Simulation summary

LiAlSe2 (space group P212121) by r2SCAN -> formation energy -1.2 eV/atom